Calculated properties

formula & case & theory & remark & result \\
\hline
shorted Hf₀.₅Zr₀.₅O₂-based FeCAP (Pca21 phase, (001) orientation) with CoSi₂(001) electrodes terminated by silicon & 8 cation planes thick, ordered alloy, fluorite-type CoSi2 strained to fit the film, abrupt single-domain model, polarization counted from cubic fluorite, with 1/2 O added for each outermost cation at its top interface, at the top electrode & PBEsol with a finer k-mesh on r²SCAN+rVV10 geometries & the same calculation in r2SCAN+rVV10 missed its lab check; the electrode is strained by up to 5.1%; includes any change in the interface's bonding & Φn(P away from electrode) − Φn(P toward electrode) 1.29 eV \\
a shorted capacitor of polar (Pca21) ZrO2 (001) between W(110) electrodes & 8 cation planes thick, bcc W strained to fit the film, abrupt single-domain model, polarization counted from cubic fluorite, with 1 O added for each outermost cation at its top interface, at the bottom electrode & r²SCAN+rVV10 & this method missed its lab check; includes any change in the interface's bonding & Φn(P away from electrode) − Φn(P toward electrode) -0.43 eV; λ_eff -0.036 Å \\
short-circuited TiN(111)/wz-Al₀.₆₇Sc₀.₃₃N(0001)/TiN(111) heterostructure with each electrode terminated by its Ti plane & 8 cation planes thick, ordered alloy with zigzag chains of the rarer cation, rock-salt TiN strained to fit the film, abrupt single-domain model, with Al in place of all the outermost cations at its top interface, at the bottom electrode & r²SCAN+rVV10 & this method missed its lab check; the electrode is strained by up to 5.6%; includes any change in the interface's bonding & Φn(P away from electrode) − Φn(P toward electrode) -1.21 eV; λ_eff -0.046 Å \\
Al(111)/wz-AlN(0001)/Al(111) heterostructure under short-circuit conditions & 12 cation planes thick, fcc Al strained to fit the film, abrupt single-domain model & TASK on r²SCAN+rVV10 geometries & the same calculation in r2SCAN+rVV10 missed its lab check; an electrode reconstructed; includes any change in the interface's bonding & Φn(P away from electrode) − Φn(P toward electrode) -0.17 eV \\
W(110)/wz-Al₀.₆₇Sc₀.₃₃N(0001)/W(110) heterostructure under short-circuit conditions & 8 cation planes thick, ordered alloy with zigzag chains of the rarer cation, bcc W strained to fit the film, abrupt single-domain model, with 2/3 N added for each outermost cation at its top interface, at the bottom electrode & r²SCAN+rVV10 & this method missed its lab check; an electrode reconstructed; includes any change in the interface's bonding & Φn(P away from electrode) − Φn(P toward electrode) -0.51 eV; λ_eff -0.021 Å \\
TaN/o-Hf₀.₅Zr₀.₅O₂/TaN stack in short circuit ((001)-oriented Pca2_1 film, Ta-terminated (111) electrodes) & 8 cation planes thick, ordered alloy, rock-salt TaN strained to fit the film, abrupt single-domain model, polarization counted from cubic fluorite, with 1 O added for each outermost cation at its top interface, at the bottom electrode & LDA on r²SCAN+rVV10 geometries & the same calculation in r2SCAN+rVV10 missed its lab check; an electrode reconstructed; includes any change in the interface's bonding & Φn(P away from electrode) − Φn(P toward electrode) -0.72 eV \\
a shorted capacitor of polar (Pca21) Hf0.5Zr0.5O2 (001) between Si-ended WSi2(001) electrodes & 8 cation planes thick, ordered alloy, tetragonal WSi2 strained to fit the film, abrupt single-domain model, polarization counted from cubic fluorite & LDA on r²SCAN+rVV10 geometries & the same calculation in r2SCAN+rVV10 missed its lab check; includes any change in the interface's bonding & Φn(P away from electrode) − Φn(P toward electrode) -0.84 eV \\
a shorted capacitor of polar (Pca21) Hf0.5Zr0.5O2 (001) between Ti-ended TiN(111) electrodes & 8 cation planes thick, ordered alloy, at -1% biaxial strain, rock-salt TiN strained to fit the film, abrupt single-domain model, polarization counted from cubic fluorite & r²SCAN+rVV10 & this method missed its lab check; includes any change in the interface's bonding & Φn(P away from electrode) − Φn(P toward electrode) -0.01 eV; λ_eff -0.001 Å \\